First-principles data

1. Ir2ZrHfCa (space group I-4m2): r²SCAN ΔEf -0.80 eV per atom
2. ThCaRb2S4 (space group P2/m): r2SCAN+rVV10 energy separation between the two highest valence bands 0.01 eV